First-principles data

PET-OMAD-S (machine-learned potential) gives the Pt-Ag-Zn compound Pt$_{5}$AgZn$_{6}$ (Cmmm) a Voigt–Reuss–Hill shear modulus of 61.36 GPa, a VRH Young's modulus of 164.5 GPa, a Poisson's ratio ν$_{H}$ in the Hill approximation of 0.341, a v$_{L}$ (polycrystal) of 4.189 km s⁻¹, a transverse sound velocity v$_{t}$ of the polycrystalline aggregate of 2.059 km s⁻¹ and a Debye temperature derived from elastic moduli of 284.9 K. GGA-PBEsol gives the barium lanthanum copper sulfide BaLaCuS$_{3}$ (P2$_{1}$/m) a Voigt–Reuss–Hill shear modulus of 28.99 GPa, a VRH Young's modulus of 74.20 GPa, a Poisson's ratio ν$_{H}$ in the Hill approximation of 0.280, a v$_{L}$ (polycrystal) of 4.459 km s⁻¹ and a transverse sound velocity v$_{t}$ of the polycrystalline aggregate of 2.466 km s⁻¹. PET-OMAD-S+D3(BJ) (machine-learned potential) gives Ga5P2As3 (Imm2) a Voigt–Reuss–Hill shear modulus of 41.13 GPa, a VRH Young's modulus of 104.4 GPa, a highest Γ-point phonon frequency of the simulation cell of 373.7 1/cm, a Poisson's ratio ν$_{H}$ in the Hill approximation of 0.269, a H$_{V}$ (empirical estimate) of 6.211 GPa and a v$_{L}$ (polycrystal) of 5.085 km s⁻¹. MACE-MPA-0 (machine-learned potential) gives the Ti-V-Mo compound Ti$_{2}$VMo$_{2}$ (R$\bar{3}$m) a Voigt–Reuss–Hill shear modulus of 41.90 GPa, a VRH Young's modulus of 115.5 GPa, an elastic stiffness c11 of 211.7 GPa, an elastic stiffness c12 of 115.1 GPa, an elastic stiffness c13 of 136.9 GPa and an elastic stiffness c33 of 231.2 GPa. PET-OMAD-S (machine-learned potential) gives the Mg-In-Y-Zn compound Mg$_{2}$InY$_{3}$Zn$_{3}$ (Amm2) a Voigt–Reuss–Hill shear modulus of 32.58 GPa, a VRH Young's modulus of 82.41 GPa, a highest Γ-point phonon frequency of the simulation cell of 256.3 1/cm, a ΔH$_{mix}$ relative to MgYZn (P$\bar{6}$2m) and InYZn (P$\bar{6}$2m) of -24.91 meV atom⁻¹, a Poisson's ratio ν$_{H}$ in the Hill approximation of 0.265 and a v$_{L}$ (polycrystal) of 4.371 km s⁻¹. PET-MAD-S 1.6 (machine-learned potential) predicts that ordered Cs$_{0.5}$K$_{0.5}$MgSb (P4mm) has a Voigt–Reuss–Hill shear modulus of 13.05 GPa, a VRH Young's modulus of 31.78 GPa, an elastic stiffness c11 of 48.96 GPa, an elastic stiffness c12 of 4.53 GPa, an elastic stiffness c13 of 11.43 GPa and an elastic stiffness c33 of 23.03 GPa. MACE-MPA-0 (machine-learned potential) gives the palladium platinum antimonide PdPt$_{2}$Sb$_{2}$ (R$\bar{3}$m) a Voigt–Reuss–Hill shear modulus of 16.32 GPa, a VRH Young's modulus of 46.72 GPa, an elastic stiffness c11 of 125.3 GPa, an elastic stiffness c12 of 112.8 GPa, an elastic stiffness c13 of 96.18 GPa and an elastic stiffness c33 of 168.9 GPa. PET-OMat-S (machine-learned potential) gives the scandium nickel antimonide ScNi$_{2}$Sb (P6$_{3}$/mmc) a Voigt–Reuss–Hill shear modulus of 50.66 GPa, a VRH Young's modulus of 134.0 GPa, an elastic stiffness c11 of 216.1 GPa, an elastic stiffness c12 of 114.0 GPa, an elastic stiffness c13 of 87.40 GPa and an elastic stiffness c33 of 153.8 GPa. SevenNet-0 (machine-learned potential) gives Cs2PdTeO6 (P-3m1) a Voigt–Reuss–Hill shear modulus of 10.21 GPa, a VRH Young's modulus of 27.22 GPa, an elastic stiffness c11 of 32.47 GPa, an elastic stiffness c12 of 14.76 GPa, an elastic stiffness c13 of 11.80 GPa and an elastic stiffness c33 of 145.1 GPa. r²SCAN predicts that ordered Ba$_{1.5}$Ca$_{0.5}$AuO$_{2}$Cl (Pm) has a Voigt–Reuss–Hill shear modulus of 15.14 GPa, a VRH Young's modulus of 41.07 GPa, a ΔH$_{mix}$ relative to Ba$_{2}$AuO$_{2}$Cl (R$\bar{3}$m) and Ca$_{2}$AuO$_{2}$Cl (R$\bar{3}$m) of 28.20 meV atom⁻¹, a Poisson's ratio ν$_{H}$ in the Hill approximation of 0.356, a v$_{L}$ (polycrystal) of 3.475 km s⁻¹ and a transverse sound velocity v$_{t}$ of the polycrystalline aggregate of 1.641 km s⁻¹. GGA-PBEsol gives the iron germanide FeGe$_{2}$ (P4$_{2}$/mnm) a Voigt–Reuss–Hill shear modulus of 63.81 GPa, a VRH Young's modulus of 164.7 GPa, an elastic stiffness c11 of 183.0 GPa, an elastic stiffness c12 of 159.0 GPa, an elastic stiffness c13 of 62.62 GPa and an elastic stiffness c33 of 248.4 GPa. GGA-PBEsol predicts that the Pt-Ag-Ga compound PtAgGa$_{2}$ (Pmc2$_{1}$) has a Voigt–Reuss–Hill shear modulus of 40.28 GPa, a VRH Young's modulus of 108.2 GPa, a highest Γ-point phonon frequency of the simulation cell of 222.6 1/cm, a Poisson's ratio ν$_{H}$ in the Hill approximation of 0.344, a v$_{L}$ (polycrystal) of 3.885 km s⁻¹ and a transverse sound velocity v$_{t}$ of the polycrystalline aggregate of 1.897 km s⁻¹.